Simulation summary

We ran r2SCAN+rVV10 on a surface O atom (bonded to Si, and to Al of the adsorbate; 0.6 Å below the adsorbate-free surface's top heavy atom; one of 2 alike) beside the adsorbed product of the step O-H* + O-AlBr2* → (O)2AlBr* + HBr (earlier: AlBr3 monomer binds at O-H and loses Br as HBr) on non-crystalline SiO₂ carrying 4.1 OH per nm² of surface (surface coverage 0.69 nm⁻²) (remark: one small patch, and a learned potential made the glass; the surface is metastable, as it has a lower form; the product may have lower forms) and found that its d(O–Si) is 1.61 Å and its surface–adsorbate O–Al bond length is 1.73 Å. We ran BEEF-vdW on rev-vdW-DF2 geometries on an ordered monolayer of the carboxylic acid C12H24O3 (R-COOH → RCOO* + ½ H2, R = 11-hydroxyundecyl) on clean Rh(111) (molecular coverage 5.36 nm⁻², 1 per periodic cell) (remark: this kind of calculation missed its lab check; such changes were mostly too negative) and found that its ΔΦ is -1.84 eV. When Hf on Ru's site in amorphous Ru80P20 (mean over sites) is calculated with RPBE on r2SCAN geometries (remark: not checked against measurements; a learned potential made the glass; other atoms move most in some hops; some hops end in hardly any well; sites were chosen for an easy hop of the host's atom), the ΔE‡ for the hop into a neighboring Ru vacancy is 0.50 eV. When Ge(OGeH₃)₂(OH)–OGeH₃ + H₃O⁺(aq) (Ge–O acid hydrolysis, GeO₂ cluster model) (associative attack at 1 molar etchant, with 3 more water molecules included explicitly) is calculated with ωB97M-V/SMD//B3LYP-D4 (remark: this method missed its lab check; probably too high, as the hydronium must stay beside the bond), the relative electronic energy of intermediate 4 (adduct, separated reactants = 0) is -33.4 kJ mol⁻¹, the TS3 electronic energy (Ge-O bond breaks, vs. free reactants) is -32.2 kJ mol⁻¹ and the Eel(product complex) − Eel(separated reactants) is -44.5 kJ mol⁻¹. When an O atom (neighbours Ga at 1.85 Å (which has 4 O), Ga at 1.96 Å (4 O), Zn at 2.01 Å (4 O), Ga at 2.25 Å (5 O); 3.12 Å from the defect) at an O vacancy (charge +2; the missing O was bonded to 1 Ga and 2 Zn; nearest metals Ga at 2.3 Å, Zn at 2.9 Å, Ga at 2.9 Å, Zn at 2.9 Å and Ga at 3.3 Å) in amorphous Ga-Zn-O with Ga:Zn = 5:1 (broadening width 1 eV, energies corrected to reproduce the experimental peak in ZnO) is calculated with r2SCAN with a full core hole (remark: not checked against measurements; a learned potential made the glass), the O K-edge absorption cross section at the 1st of 4 peaks is 1.42 Mb, the absolute height of the 2nd of 4 peaks in the oxygen K-edge absorption spectrum is 0.68 Mb, the maximum cross-section of the 3rd of 4 peaks in the O K-edge absorption spectrum is 0.62 Mb and the O K-edge XAS peak cross-section (peak 4 of 4) is 0.53 Mb. When an intermediate in the gas-phase ligand-exchange reaction VCl₄ + AlI₃ → VCl₃I + AlClI₂ (doublet, with both the old and the new bonds, off the path) is calculated with r2SCAN-D4//ωB97X-D3(BJ) (remark: not checked against measurements), the 298 K enthalpy referenced to the isolated reactants is -35.3 kJ mol⁻¹. When the etch step *AsH + HF(g) → F (on 1 Ga) + *AsH-H (HF splitting its H-F bond; once the site has reacted with 1 HF) on clean In₀.₅Ga₀.₅As(110) (1.46 nm² supercell) is calculated with r2SCAN+rVV10 (remark: not checked against measurements; the alloy is an ordered stand-in), the E_ads = E(surface + reactant) − E(surface) − E(reactant) is -1.11 eV and the reaction energy ΔEr (product relative to isolated reactants) is -0.07 eV. We ran PBEsol on rock-salt MgO with 1 Zr for Mg and 2 Li for Mg in 16 formula units (lowest arrangement found, stress-free, space group Cm) (remark: not checked against measurements) and found that its frequency of the lowest optical mode at Γ in the 32-atom cell without LO-TO splitting is 175 1/cm and its highest optic-mode wavenumber at the Brillouin-zone centre (cell of 32 atoms, LO–TO splitting omitted) is 678 1/cm. When a defect pair of nitrogen incorporated on the arsenic sublattice and a hydrogen interstitial defect (N_As–Hᵢ) in zinc-blende GaAs (charge 0, spin 1/2, about C3v symmetry, nucleus: Ga with 1 H at 2.19 Å and 3 As at 2.43 Å, with the most spin) is calculated with PBEsol on HSE06 geometries, the atomic spin population (Voronoi partitioning) is 0.259 electrons. When a C atom (in C4H10AlO; bonded to 3 H and Al) of the adsorbed product of the step AlMe2(OiPr) → AlMe(OiPr)* + Me* on pristine TiN(100) (surface coverage 0.86 nm⁻²) is calculated with r2SCAN ΔSCF on r2SCAN+rVV10 geometries (remark: its lab check passed, but had no case like this; the program warned about the relaxation's electronic state; the product may have lower forms; the hole is probably overscreened in this small cell), the C 1s core-level binding energy relative to EF (calibrated against one experimental peak) is 284.81 eV. When the reaction N-SiH(NMe2)2* + N → N-SiH(NMe2)(NMeCH2)* + NH (hydrogen abstraction by a radical; following N-H* + SiH(NMe2)3 → N-SiH(NMe2)2* + HNMe2; the grafted Si is bonded to one NH of the surface) on β-Si₃N₄(0001) with respective NH₂ and NH surface densities of 6.0 and 6.0 nm⁻² (1.50 nm² surface cell) is calculated with r2SCAN+rVV10 (remark: not checked against measurements; no other adsorption site was searched), the E(pre-reaction complex) − E(surface) − E(gas-phase reactant) is -0.18 eV. When a single Pd adatom at an A step (with a square microfacet) of Pt(111) is calculated with transition-state theory on PBEsol (remark: the same calculation in r2SCAN+rVV10 missed its lab check on barriers; the prefactor is assumed, and may be tenfold off), the exchange rate per path for step descent at 25 °C is 68 s⁻¹, the exchange rate per path for step descent at 100 °C is 8700 s⁻¹, the exchange rate per path for step descent at 250 °C is 2.2e+06 s⁻¹ and the exchange rate per path for step descent at 400 °C is 4.8e+07 s⁻¹. When manganese incorporated on the tin sublattice (Mn_Sn) in cassiterite (SnO₂) (charge -1, spin 2, about C2h symmetry, nucleus: Sn with 6 O at 2.04 to 2.08 Å, 3.69 Å from the atom with the most spin, mean of 4 alike) is calculated with DD-PBE0 on HSE06 geometries, the atomic spin population (Voronoi partitioning) is 0.003 electrons. We ran ωB97M-V//ωB97X-D3(BJ) on the product complex of the gas-phase ligand exchange Rh(acac)(cod) + SiCl4 → Rh(cod)Cl + SiCl3OC(CH3)(CHC(CH3)(O)) (singlet; acac: acetylacetonate, cod: 1,5-cyclooctadiene) (remark: not checked against measurements) and found that its 298 K enthalpy referenced to the isolated reactants is -44.2 kJ mol⁻¹. We ran ωB97M-V/C-PCM//B3LYP-D4 with no outer waters and a literature proton hydration energy on the acid ionization of [La(NH₂OH)(H₂O)₇]³⁺ in water to H⁺ and the conjugate base [La(NH₂OH)(OH)(H₂O)₆]²⁺ (ligand, in any protonation state: hydroxylamine) (remark: the same calculation in ωB97M-V/SMD missed its lab check) and found that its acid dissociation exponent at 25 °C is 3.0. When gallium substituting for aluminum near the interface of amorphous Al₂O₃ on amorphous InGaZn₄O₇ (d = 1.0 Å from interface 2 into a-Al₂O₃, local coordination 5 × O) is calculated with HSE06 (remark: one site in one model; shallow levels aren't counted), the stable charge state across the a-InGaZn₄O₇ band gap is 0.00 e. When a Ga atom (bonded to 5 O at 1.88 to 1.97 Å) in amorphous Ga-Zn-O with Ga:Zn = 1:1 (melt-quench model no. 8, without defects) is calculated with r²SCAN (remark: such values missed their lab check; a learned potential made the glass), the NQCC C_Q for Ga-71 is 14.1 MHz and the quadrupolar asymmetry parameter ηQ is 0.37. We ran r2SCAN with half a core hole on an O atom (neighbours Ga at 1.83 Å (which has 4 O), Zn at 1.90 Å (3 O), In at 2.08 Å (6 O); 2.93 Å from the defect) at an O vacancy (charge 0; the missing O was bonded to 2 Ga and 2 Zn; nearest metals Ga at 1.5 Å, Ga at 1.6 Å, Zn at 2.5 Å, Zn at 3.3 Å and Zn at 3.6 Å) in amorphous InGaZnO4 of low density (5.24 g/cm³) (1 eV broadening, energy scale calibrated to ZnO's measured peak) (remark: such values missed their lab check; a learned potential made the glass) and found that its leading-edge position of the O K-edge XAS at σ_abs = 0.25 Mb is 531.63 eV, its centroid energy of the O K-edge absorption spectrum between 528 and 548 eV is 539.01 eV, its 1st peak energy in O K-XANES (of 3 peaks) is 534.3 eV, its energy of the 2nd of 3 peaks in the O K-edge XANES is 538.1 eV and its O K-edge absorption peak energy (3rd of 3 peaks) is 540.6 eV. We ran HSE06 on a defect pair of strontium incorporated on the hafnium sublattice and a hydrogen interstitial defect (Sr_Hf–Hᵢ) in HfO₂ in No. 29 (charge 0, spin 1/2, about C1 symmetry, nucleus: Sr with 7 O at 2.32 to 2.49 Å and 1 H at 2.41 Å, part of the defect, 2.32 Å from the atom with the most spin) (remark: this charge is never the stable one; the electron may be partly the host's own; the isotropic part lacks core polarization) and found that its ⁸⁷Sr hyperfine principal value A1 (ordered by increasing magnitude) is -13.4 MHz, its ⁸⁷Sr A-tensor principal component (second largest in magnitude) is -13.4 MHz and its ⁸⁷Sr hyperfine principal component Azz (largest in magnitude) is -34.8 MHz. We ran r²SCAN on indium substituting for silicon near the interface of amorphous SiO₂ on amorphous InGaZnO₄ (d = 2.1 Å from interface 1 into a-SiO₂, local coordination 4 × O) (remark: one site in one model; a metastable level in HSE06; includes a wider rearrangement of the stack; involves a charge at which the stack's own anions bond to each other; not converged with the cell's size; its depth differs with its charge; the same calculation in HSE06 missed its lab check) and found that its ε(+1/0) − E_VBM, a-InGaZnO₄ is 0.51 eV. We ran G0W0@ωB97X-D3(BJ)//ωB97X-D3(BJ) on gaseous SnH3(tBu) (name: (tert-butyl)trihydridotin) (remark: not checked against measurements) and found that its binding energy of occupied level 2, counted from the highest, with levels of like energy grouped is 11.5 eV, its binding energy of occupied level 3, counted from the highest, with levels of like energy grouped is 12.0 eV, its binding energy of occupied level 4, counted from the highest, with levels of like energy grouped is 13.3 eV, its binding energy of occupied level 5, counted from the highest, with levels of like energy grouped is 13.9 eV, its binding energy of occupied level 6, counted from the highest, with levels of like energy grouped is 15.1 eV and its binding energy of occupied level 7, counted from the highest, with levels of like energy grouped is 15.2 eV. When interstitial O near the amorphous Al₂O₃/β-Ga₂O₃(2̄01) interface (3.1 Å into the amorphous Al2O3 from interface 1, bonded to 2 Al + 1 O at charge +2, bonded to 3 Al at charge -2, Fermi level at the VBM of β-Ga2O3, against O2 molecules) is calculated with HISS (remark: one site in one model; not checked against measurements), the formation energy of the 0 charge state is 1.28 eV and the formation energy of the -2 charge state is 8.43 eV. When the reaction Hf(HN(CH3)2)(NH2)(Cp)* → Hf(NH2)(Cp)* + HN(CH3)2* on Hf/N-terminated HfN(100) is calculated with optB88-vdW//rev-vdW-DF2 (remark: this method puts whole depositions too far uphill), the ΔE of reaction with adsorbates at infinite separation is -0.79 eV. When a free-standing (101) film of 6 cation layers cut from tetragonal (P42/nmc) ZrO2 (indexed on a 3.6 × 3.6 × 5.2 Å cell, bare, doped with 1 Ta for Zr and 1 N for O per 45 Å² cell, dopants in the outermost cation layer) is calculated with r2SCAN+rVV10 (remark: not checked against measurements), the average bond-vector change from doping in cation layer 1, counting from the doped side is 0.23 Å, the average bond-vector change from doping in cation layer 2, counting from the doped side is 0.13 Å, the average bond-vector change from doping in cation layer 3, counting from the doped side is 0.03 Å, the average bond-vector change from doping in cation layer 4, counting from the doped side is 0.01 Å, the average bond-vector change from doping in cation layer 5, counting from the doped side is 0.01 Å and the average bond-vector change from doping in cation layer 6, counting from the doped side is 0.02 Å.